gaseous TiH2Cl⁺, triplet, rearranged, cation of: chlorodihydridotitanium | ωB97X-D3(BJ) | shortest Ti–H distance: 2.119 Å | Ti–Cl distance: 2.175 Å
gaseous TiH3⁻, triplet, anion of: titanium trihydride | ωB97X-D3(BJ) | shortest Ti–H bond length (central atom to ligand): 1.876 Å | longest Ti(center)–H(ligand) distance: 1.906 Å | narrowest H–Ti–H angle: 111 deg | widest H–Ti–H angle: 125 deg